First-principles data

Formula & Space group & Case & Functional & Remark & γ$_{surf}$ [J/m²] \\
\hline
Sr2CrOsO6 & R-3 & (01-12) surface & r2SCAN+U & may be polar & 1.44 \\
cubic Be$_{4}$Ge$_{5}$As$_{6}$Po(311) surface & F$\bar{4}$3m, #216 & - & r2SCAN & - & 0.92 \\
hexagonal Zn$_{2}$FeScO$_{5}$(10$\bar{1}$2) surface & P6$_{3}$/mmc, #194 & - & r2SCAN+U & - & 1.44 \\
Bi2NiO6 & P42/mnm & (100) surface & r2SCAN & - & 1.03 \\
monoclinic Sm$_{2}$Co$_{2}$Si$_{2}$B(001) surface & C2/m, #12 & nonmagnetic calculation & r2SCAN & - & 1.16 \\
rhombohedral Mn$_{2}$Co$_{2}$Si(01$\bar{1}$8) surface & R$\bar{3}$m, #166 & - & r2SCAN & - & 2.22 \\
antifluorite Li$_{2}$S(110) surface & - & - & r2SCAN & - & 0.53 \\
LiAl2H7 & C2/c & (100) surface & r2SCAN & may be polar & 1.76 \\
hexagonal YMgCu$_{4}$(10$\bar{1}$0) surface & P6$_{3}$mc, #186 & - & r2SCAN & - & 1.37 \\
TiMnRu2Si2 & P-3m1 & (11-20) surface, no spin & PBEsol & - & 2.51 \\
Ba2Hg6ScCr3Os4O24 & R-3 & (0001) surface & r2SCAN+rVV10 & may be polar & 1.35 \\
orthorhombic CuBe$_{4}$Zn$_{3}$P$_{5}$(015) surface & Imm2, #44 & - & r2SCAN & may be polar & 0.56 \\
monoclinic As2TeSeS & P21/m, monoclinic & (103) surface & r2SCAN+rVV10 & perhaps lowered by a distortion & 0.14 \\
K5Ag6TbCu2F32 & C2 & (100) surface & r2SCAN & perhaps lowered by a distortion & 0.39 \\
monoclinic Gd$_{5}$Ru$_{2}$O$_{12}$(11$\bar{2}$) surface & C2/m, #12 & - & r2SCAN & - & 1.03 \\
monoclinic Cu(SO$_{2}$)$_{4}$(AsF$_{6}$)$_{2}$(001) surface & P2$_{1}$/c, #14 & - & r2SCAN+rVV10 & - & 0.17 \\
hexagonal Y$_{6}$MnTe$_{2}$(21$\bar{3}$0) surface & P$\bar{6}$2m, #189 & - & r2SCAN & - & 0.79 \\
cubic GaV$_{4}$S$_{8}$(511) surface & F$\bar{4}$3m, #216 & - & PBEsol & - & 0.62 \\
rhombohedral Ti$_{2}$W$_{10}$Re$_{3}$Mn(10$\bar{1}$0) surface & R$\bar{3}$m, #166 & - & r2SCAN & - & 3.49 \\
tetragonal Fe$_{5}$Si$_{3}$(112) surface & I4/mcm, #140 & - & r2SCAN & - & 1.83 \\
Gd2Ni2O5 & P4/mmm & (111) surface & r2SCAN+U & perhaps lowered by a distortion & 0.65 \\
LaCoB4 & Pbam & (121) surface & r2SCAN & - & 1.72 \\
gamma-SeO$_{2}$(011) surface & - & - & r2SCAN+rVV10 & may be polar & 0.57 \\
orthorhombic VMn$_{2}$C(121) surface & Pnma, #62 & - & r2SCAN & - & 2.28 \\
LiGaSe2 & Pna21 & (110) surface & r2SCAN & - & 0.46 \\
Co4RhGa8 & P4/mmm & (211) surface & r2SCAN & - & 1.49 \\
tetragonal AgHg$_{2}$InTe$_{4}$(001) surface & I$\bar{4}$2m, #121 & - & r2SCAN+rVV10 & - & 0.23 \\
MnV11N6 & Cm & (132) surface & r2SCAN & - & 2.21 \\
orthorhombic FeNi(001) surface & Pmma, #51 & - & r2SCAN & - & 2.12 \\
Co6RhPt & P4/mmm & (111) surface & r2SCAN & - & 2.35 \\
CaMn4C4 & I4/m & (100) surface & r2SCAN & - & 1.56 \\
B2 NiAl(211) surface & Pm$\bar{3}$m, #221 & nonmagnetic calculation & r2SCAN & - & 2.07 \\